Ca4PBiBr2 [P2/m, #10] | DFT (PBEsol) | volume 29.0 Å³/atom
Ga2Sc6N [Fm-3m, #225] | HSE06 hybrid DFT | density of states within about 0.2 eV of the Fermi level 0.773 states/eV per atom
Ni2YP2 [P-3m1, #164], lattice parameters set to ScNi2P2 values | DFT-LDA | density of states within about 0.2 eV of the Fermi level 0.679 states/eV per atom
Zr2RuZn [P4/mmm], on the lattice of Ti2RuZn | HSE06 hybrid DFT | density of states within about 0.2 eV of the Fermi level 0.276 states/eV per atom | mean Fermi velocity 4.844 10⁵ m/s
In3Al2As4Sb [R3m] | AM05 (remark: doubtful: it includes the strain energy of another functional's geometry) | energy of formation -0.21 eV/atom
Cs2Y2MgZnSe6 [Amm2] | DFT (PBEsol) | longitudinal speed of sound in a polycrystal 3.125 km/s | transverse speed of sound in a polycrystal 1.813 km/s | elastic Debye temperature 193.1 K
ordered In2Sb0.5P0.5Bi [I-4, #82] | r2SCAN meta-GGA | energy of formation -0.17 eV/atom
ordered In0.5Ga0.5S0.75Te0.25 [P3m1, #156] | rVV10 | energy of formation -0.54 eV/atom
ordered GeS0.8Te0.2 [R-3m, #166] | HSE06 hybrid DFT | calculated smallest direct gap 0.307 eV
ordered Ga0.8Al0.2P0.8Sb0.2 [Imm2, #44] | DFT (PBEsol) | longitudinal speed of sound in a polycrystal 5.699 km/s | transverse speed of sound in a polycrystal 3.294 km/s | elastic Debye temperature 390.6 K
TiYB4 [Pmmm, #47], 1:1 superlattice | r2SCAN meta-GGA | mean distance from Ti to its 12 nearest neighbours 2.503 Å
Pd2Ni2W [Cm, #8] | HSE06 hybrid DFT | density of states within about 0.4 eV of the Fermi level 0.514 states/eV per atom | shear modulus (Hill average) 84.81 GPa | Young's modulus (Hill average) 227.1 GPa | highest zone-centre vibration of the computed cell 245.7 cm⁻¹ | energy of mixing from WPd4 and WNi4 in the I4/m structure 49.23 meV/atom | Poisson's ratio (Hill average) 0.339
Ag2SiS3 [Cc, #9], -3% axial strain along [010] at fixed cross-section | r2SCAN meta-GGA | lowest optical phonon at the zone centre (negative if imaginary) 21.65 cm⁻¹ | mean electronic relative permittivity 6.356 | long-wavelength refractive index (mean over directions) 2.521
FeZnSb [P4/nmm, #129], lattice parameters set to CuFeSb values | r2SCAN meta-GGA (remark: without LO-TO splitting) | top optical phonon 244 cm-1
RuTi3 [Immm, #71] | HSE06 hybrid DFT | lowest optical phonon at the zone centre (negative if imaginary) 179.0 cm⁻¹
WVGe [P-62m, #189] | DFT (PBEsol) | phonon-limited resistivity at 300 K 145.6 μΩ cm
MgCdBaTe3 [Cmcm, #63] | optB88-vdW (remark: doubtful: it includes the strain energy of another functional's geometry) | energy of formation -1.01 eV/atom
ordered Sr0.5Ca0.5PbTe0.5S1.5 [Pm, #6] | DFT-LDA (remark: doubtful: it includes the strain energy of another functional's geometry) | energy of formation -1.27 eV/atom
ordered Sn0.5Si0.5O2 [Cmmm, #65], -1% uniaxial deformation along [001] | rigid-ion Morse (force field) | volume 10.0 Å³/atom
InCsBr3 [Imm2, #44], -4.5% biaxial strain in (001), no Poisson relaxation | DFT (PBEsol) | calculated smallest direct gap 2.499 eV
GaMoSb [I4mm, #107] | DFT (PBEsol) (remark: without LO-TO splitting) | top optical phonon 238 cm-1
AlIn2P2As [P3m1, #156], (0001) biaxial strain, ε = -0.5% | DFT (PBEsol) | energy relative to the unstrained cell 0.565 meV/atom | mean in-plane stress, positive in tension -0.735 GPa
L21 AlFe2Ta | PBEsol+DMFT | largest lasting moment of a d shell in the paramagnet 0.032 μB | largest instantaneous moment of a d shell 1.616 μB
Al2CuZr [P4/mmm, #123] | DFT (PBEsol) | bulk modulus 120 GPa